First-principles data

With HSE06, we obtain for Al6BAs7 in #160 (at the lattice parameters of Al6BP7) a computed band gap E_g of 1.37 eV.
Calculations on MoWTaTi in #6 with r²SCAN+rVV10 yield a computed band gap E_g of 0.00 eV.
With sX-LDA, we obtain for Al4InSbAs4 in #44 (+1.5% (001) biaxial strain, out-of-plane dimension fixed) a computed band gap E_g of 1.13 eV.
Calculations on PbNaSeCl in #160 with HSE06 yield a computed band gap E_g of 2.61 eV.